Computed values

Compound, Space group, Case, Functional, Remark, Result
the reaction MoOCl3* → MoOCl2* + Cl* on Mo(110) precovered with 8.0 Cl per nm², -, 1.12 nm² cell, harmonic transition-state theory on RPBE//rev-vdW-DF2, "the barrier may be too high, as the path starts above the reactants' lowest state; may be too fast, as any rise to the separated fragments isn't counted", "log10 of the reactive sticking coefficient at 300 °C, neglecting site blocking by the layer -28.8"
underdense amorphous InGaZnO4 of density 4.75 g/cm³, -, "O atom (bonded to 3 In and 1 Ga; 3.66 Å from the defect) at two interstitial H from a split H2 (charge 0; as one H on metal and a hydroxyl; the metals nearest to either H are Zn at 1.9 Å, In at 1.9 Å, Ga at 2.4 Å, In at 2.5 Å and Zn at 3.2 Å)", r²SCAN, not checked against measurements; a learned potential made the glass; with the core hole its sign may differ, initial-state O 1s core-level shift (CLS) from the mean O binding energy in the defect-free film -0.17 eV; change in the atom's initial-state O 1s binding energy on introducing the defect 0.17 eV
clean h-La2O3(0001) surface, -, "ordered monolayer of the sulfonic acid C18H38O3S (R-SO3H → RSO3* + H*, R = octadecyl, H* on a surface anion)", rev-vdW-DF2, "not checked against measurements; a small difference, which magnifies errors; at one density or more, includes a rearrangement of the surface", energy change per molecule added on taking the packing density from 2.99 to 3.74 per nm² (negative if energy is released) -4.0 eV; energy change per molecule added on taking the packing density from 3.74 to 4.99 per nm² (negative if energy is released) -0.1 eV
SiH3CH3 adsorbed on Ni-terminated δ-Ni2Si(100) (axes b < a < c) precovered with 5.7 Cl per nm², -, 1.05 nm² cell, rev-vdW-DF2, -, sum of net atomic Bader charges over the adsorbate 0.17 e; adsorbate-induced work function change -0.53 eV; maximum harmonic vibrational wavenumber of the adsorbate 3049 1/cm
decomposition of adsorbed Co(CO)3(NO) to adsorbed Co(CO)3 and NO over Al/Co-terminated CoAl(110) with 17.6 preadsorbed cobalt atoms per square nanometer, -, supercell area of 0.91 nm², RPBE//rev-vdW-DF2, may include the slab's own magnetism; it may split as it lands; no saddle was found on the path, "barrier along the proposed path, relative to the adsorbed reactant 0.78 eV"
α-gallium nitride, -, "Mg-on-Ga substitution complexed with F at an interstitial site (Mg_Ga–F_i), charge 0, Cs symmetry, local vibrational mode: the 5th highest of 6, in a phonon gap", r²SCAN, -, "proportion of the vibrational mode's kinetic energy localised on the magnesium of the defect 0.38; mode KE fraction on one Ga (2.71 Å from defect Mg) 0.08; squared amplitude of the normalized mass-weighted eigenvector on a nearby Ga atom (larger value of 2 such atoms) 0.08; modal KE fraction (nearby Ga, lower value of 2) 0.08; mode KE fraction on one Ga (2.70 Å from defect Mg) 0.07; modal KE fraction (N neighbour, 1.99 Å from defect Mg) 0.06"
rutile tin dioxide, "P42/mnm, no. 136", "Mg-on-Sn substitution (Mg_Sn), N↑ − N↓ equivalent to 3 μB at q = +1 and 2 μB at q = 0", HSE06 + one-dimensional multiphonon theory, "the same atoms are lower as another defect; the spin is unsure; such values missed their lab check badly, and real capture can be far faster", "hole capture cross section by direct multiphonon emission at room temperature for the defect in charge state 0 5.2e-16 cm²; hole capture cross section by direct multiphonon emission at 150 K for the defect in charge state 0 2.5e-16 cm²; hole capture cross section by direct multiphonon emission at 450 K for the defect in charge state 0 8e-16 cm²; hole capture coefficient Cp at room temperature by direct multiphonon capture, initial charge state 0 5.1e-09 cm³/s; thermal activation energy of σp near 300 K, hole capture by the defect in charge state 0 0.03 eV"
α-cristobalite SiO2(101) with 4.9 single Si-OH groups per nm², -, "reaction O-WF5* + AlEt3 → O-WEtF4* + AlEt2F (ligand swap with a co-reactant; following O-H* + WF6 → O-WF5* + HF; the grafted W is bonded to one O of the surface), 1.63 nm² supercell", transition-state theory on r2SCAN+rVV10, not checked against measurements; the products lie above the transition state, log10 of the rate coefficient in s⁻¹ for crossing the barrier out of the adsorbed state at 100 °C 5.7; log10 of the rate coefficient in s⁻¹ for crossing the barrier out of the adsorbed state at 200 °C 7.0; log10 of the rate coefficient in s⁻¹ for crossing the barrier out of the adsorbed state at 300 °C 7.8; log10 of the rate coefficient in s⁻¹ for crossing the barrier out of the adsorbed state at 400 °C 8.4
amorphous Si3N4 with 4.3 NH2 and 4.3 NH per nm², -, "reaction NH2* + H2O2 → OOH* + NH3 (surface group's replacement), 1.16 nm² cell", transition-state theory on HSE06-D3(BJ)//r2SCAN+rVV10, not checked against measurements; its edge-sharing tetrahedra may be unusually reactive; one patch of a glass that a learned potential made, common logarithm of the rate coefficient in s⁻¹ for reaction from the adsorbed state at T = 400 °C 2.4
vitreous SrTiO3, -, "reaction Ti-O + HF → Ti-F + H-O of one molecule with one Ti-O bond, at one 1.8 Å bond picked for a low transition state, with the attacked Ti bonded to 5 O, and the leaving O to 1 Ti and 3 Sr at angles of 100°, 100° and 106° to the bond, in the product", r2SCAN+rVV10, a learned potential made the glass; other bonds change too; the molecule falls apart with no barrier; the attacked bond doesn't fully break, Bader charge on the attacked Ti atom 2.30 e; QTAIM charge of the leaving O atom -1.33 e; atoms-in-molecules (AIM) net charge of the molecule's fluorine -0.84 e; Bader charge on the transferred H atom 0.60 e
dissociation of adsorbed SiHI2 into SiHI* and I* on Si-terminated Mo5Si3(110), -, -, harmonic transition-state theory on rev-vdW-DF2, this method missed its lab check on barriers, "log10 of the forward rate constant in s⁻¹ at 200 °C 7.9; log10 of the forward rate constant in s⁻¹ at 300 °C 8.7; log10 of the forward rate constant in s⁻¹ at 400 °C 9.3; log10 of the reverse rate constant in s⁻¹ at 300 °C, per site at unit coverages 3.5"
corundum (aluminum oxide), -, "Hf-on-Al substitution complexed with a vacant Al site (Hf_Al–Va_Al), charge +1, spin 3/2, about C1 symmetry, nucleus: O with 3 Al at 1.84 to 2.00 Å, 3.06 Å from the atom with the most spin", HSE, the ground state is unsure, ¹⁷O isotropic hyperfine coupling constant -16.5 MHz; anisotropic ¹⁷O hyperfine coupling constant b (A∥ = a + 2b) -38.6 MHz; ¹⁷O quadrupole coupling constant -11.9 MHz; nuclear quadrupole coupling asymmetry η 0.29; atomic spin population (Voronoi partitioning) 0.739 electrons; site-projected net spin of s character (PAW sphere) 0.012 electrons
amorphous oxide of Ga and Zn in the atomic ratio 2:1, -, "Ga atom (bonded to 5 O; 2.49 Å from the defect) at interstitial H (charge -1; as H on metal; nearest metals Ga at 1.5 Å, Zn at 2.4 Å, Ga at 2.5 Å, Ga at 2.9 Å and Ga at 3.3 Å)", r²SCAN, "not checked against measurements; a learned potential made the glass; usually not the lowest form at this charge; without the cell's charged background, about 0.2 eV higher per unit of positive charge; with the core hole its sign may differ", initial-state Ga 1s core-level shift (CLS) from the mean Ga binding energy in the defect-free film -0.11 eV; change in the atom's initial-state Ga 1s binding energy on introducing the defect 0.13 eV
polar orthorhombic (Pca21) ZrO2 with Ga on 12.5% of the cation sites and compensating vacancies on 3.12% of the O sites, -, "(111) film at +2% biaxial strain, one quasi-random Zr28Ga4O62 cell, uniform polarization reversal with oxygen crossing the cation planes, through Pbcm", GGA-PBEsol, the same calculation in r2SCAN+rVV10 missed its lab check; the polar phase is strongly distorted; includes an atom's hop to another site; real films switch at far lower fields, "intrinsic coercive field for forward switching, from the steepest slope of the energy path 12.7 MV/cm; backward-switching intrinsic Ec, from the steepest gradient of the energy–polarization path 10.2 MV/cm"
the reaction SiCl2CH2CHCH2* → CH2CHCH2* + SiCl2* on CoSi2(110), -, -, non-spin-polarized r2SCAN+rVV10//rev-vdW-DF2 in VASP, the same calculation in rev-vdW-DF2 missed its lab check; these minima needn't be the lowest, forward barrier height from the neighbouring reactant-side minimum to the transition state 0.871 eV; reverse Ea from the product-side minimum next to the TS 0.028 eV
amorphous oxide of Ga and Zn in the atomic ratio 5:1, -, "O atom (bonded to 3 Ga; 2.71 Å from the defect) at an O vacancy with one H 4.0 Å away (charge +1; as H on metal; the missing O was bonded to 3 Ga; the metals nearest to the vacant site are Ga at 1.7 Å, Ga at 2.1 Å, Ga at 2.4 Å, Ga at 3.0 Å and Ga at 3.4 Å)", LAK on r2SCAN geometries, such values missed their lab check; a learned potential made the glass; includes a lasting rearrangement of the glass, nuclear quadrupole coupling constant C_Q of ¹⁷O 5.15 MHz
reaction Mo(CH3C(CH2)(CH3)N)((CH3)3CN)* → Mo((CH3)3CN)* + CH3C(CH2)(CH3)N* on Mo/Si-terminated tetragonal MoSi2(110), -, -, optB88-vdW//rev-vdW-DF2, the same calculation in rev-vdW-DF2 missed its lab check, Ea from the adsorbed reactant 1.55 eV
trimolybdenum silicide (Mo3Si), "Pm-3n, no. 223", "vacancy-mediated Os diffusion, Mo-substitutional, in a pair with V_Mo, rich limits at Δμi = 0 or zero vacancy formation energy, whichever is reached first, without other compounds", RPBE on r2SCAN geometries, the same calculation in r2SCAN missed its lab check; an upper bound; diffusion in real samples may be far faster, "Ea for diffusion, equilibrium cv, Mo-rich 4.36 eV; Ea for diffusion, equilibrium cv, Si-rich 3.95 eV"
amorphous oxide of In and Zn in the atomic ratio 1:5, -, "O atom (neighbours Zn at 1.97 Å (which has 4 O), Zn at 1.98 Å (5 O), Zn at 2.07 Å (4 O), In at 2.16 Å (5 O); 2.86 Å from the defect) at an O vacancy (charge +2; the missing O was bonded to 2 In and 2 Zn; nearest metals In at 1.8 Å, Zn at 2.2 Å, Zn at 2.5 Å, In at 2.9 Å and Zn at 3.2 Å), broadening = 1 eV, energy calibrated to expt. ZnO peak", r2SCAN with a full core hole, not checked against measurements; a learned potential made the glass, O K-edge XAS peak cross-section (1st of 5 peaks) 0.28 Mb; absolute height of the 2nd of 5 peaks in the oxygen K-edge absorption spectrum 0.79 Mb; photoabsorption cross-section σ at the 3rd of 5 O K-edge peaks 0.77 Mb; oxygen K-edge X-ray absorption cross section at peak 4 of 5 0.55 Mb; oxygen K-edge X-ray absorption cross section at peak 5 of 5 0.47 Mb
V_Ge near the GeO2/Ge(001) interface, -, "0.1 Å into the amorphous GeO2 from interface 2, at a site bonded to 1 Ge + 3 O, Fermi level at the VBM of Ge, against Ge", HSE, one site in one model; includes a wider rearrangement of the stack; not converged with the cell's size; not checked against measurements, E_f (q = +2) 1.45 eV
Ti2AlN, "P63/mmc, no. 194", "vacancy-mediated Os diffusion, substitutional on the Al site, paired with V_Al", r²SCAN, not checked against measurements, "vacancy–solute binding energy, positive for attraction 0.10 eV"
amorphous oxide of In and Ga in the atomic ratio 3:1, -, "In atom (bonded to 6 O; 2.91 Å from the defect) at interstitial H (charge -1; as a hydroxyl; nearest metals Ga at 2.3 Å, In at 2.7 Å, In at 2.8 Å, In at 2.9 Å and In at 3.1 Å)", HSE06 on r2SCAN geometries, "such values missed their lab check, which had only other elements; a learned potential made the glass; metals trap two of the electrons, and in HSE06 such forms are almost never as stable as charge +1; includes a lasting rearrangement of the glass", nuclear quadrupole interaction constant C_Q(¹¹⁵In) 185 MHz
Mg, P63/mmc, cleavage on the (11-20) plane, r²SCAN, this method missed its lab check; leaves out plastic flow and lattice trapping, "ideally brittle (Griffith) mode I toughness, minimised over crack front orientation 0.311 MPa m^0.5; Griffith fracture toughness K_Ic (max. over crack front orientations) 0.319 MPa m^0.5"
clean Ru(0001), -, "band of the antisymmetric Ru-C stretch of CH bonded to two C and Ru (mixed with the skeletal bend at CH bonded to two C and Ru; 2 modes per cell) at the reacting site after the step RuCp2 → C10H9Ru* + H* (RuCp2 dissociates at a C-H bond of a ring), 1.0 nm² surface cell", r2SCAN+rVV10, not checked against measurements; the product may have lower forms, IIR per cell (E ⊥ surface) 8.8 km/mol
gaseous BCl2(OEt), -, name: dichloro(ethoxy)borane, binary-encounter-Bethe (BEB) theory on Hartree-Fock orbitals with an ωB97M-V threshold, not checked against measurements, total ionisation cross section σ_ion for 12 eV electrons 0.0593 Å²
gas-phase dissociation MoO2H(iPr-amd) → MoO2(iPr-amd) + H, -, "iPr-amd: N,N'-diisopropylacetamidinato", ωB97M-V//ωB97X-D3(BJ), not checked against measurements, bond dissociation energy at 0 K 2.38 eV
sandwich of non-crystalline SiO2 between ruthenium (0001) slabs enriched in oxygen by 1.1 atoms per nm², -, added N atom (bonded to 2 Si at 1.65 Å with an angle of 135°; 4.4 Å into the amorphous SiO2 from the electrode's outer plane) at N on O's site (4.4 Å into the amorphous SiO2 from the electrode's outer plane) in a stack, PBEsol ΔSCF on r2SCAN geometries, atoms' shifts narrowly missed their lab check; one small model of the interface; the oxide's binding energies are probably too high, "N 1s XPS peak position in binding energy (EF = 0, calibrated to one measured peak) 394.48 eV"
rhombohedral LaAlO3, R-3c, "Mn migration by the interstitial mechanism, path: the lowest for long-range travel, charge +2", GGA-PBEsol, "rough, as the host's stress is far from linear; a rival form or path lies close; not checked against measurements", migration volume (positive if pressure raises the barrier) 2.4 Å^3
"amorphous multicomponent oxide with In, Ga and Zn cations in a mole ratio of 2:1:1", -, "In atom (bonded to 7 O at 2.07 to 2.44 Å), quenched structure 8, no defects", r2SCAN with semicore states, "such values missed their lab check, which had only other elements; a learned potential made the glass; the sign means little, as η is near 1", nuclear quadrupole interaction constant C_Q(¹¹⁵In) -267 MHz
the reaction Ta((CH3)3CN)(N(CH3)2)N* + H* → Ta((CH3)3CN)N* + HN(CH3)2* on N-terminated ε-TaN(10-11), -, -, RPBE//rev-vdW-DF2, this method puts whole depositions too far uphill, ΔE_rxn (species adsorbed separately) 0.75 eV
Ru impurity in a Σ7 [-111](321) symmetric tilt boundary of FCC Cu, -, "sitting substitutionally on Cu positions, solute excess counted as 1.05 solute atoms per nm²", r2SCAN + Landauer transport, this method missed its lab check on pure metals' clean boundaries; what a magnetic solute adds depends strongly on the functional; the functionals differ on the solute's moment; may not be converged, change in specific resistance relative to the clean grain boundary 0.164 fΩ m²; AR 0.321 fΩ m²; 1 − T̄ (T̄ = mean electron transmission probability) 26.8 %; Landauer G/A 0.8371 ×10¹⁵ S/m²
amorphous oxide of Ga and Zn in the atomic ratio 1:5, -, "O atom (bonded to 4 Zn at 1.92 to 2.07 Å), quenched structure 3, no defects", r2SCAN with semicore states, such values missed their lab check; a learned potential made the glass, nuclear quadrupole coupling constant C_Q of ¹⁷O 3.46 MHz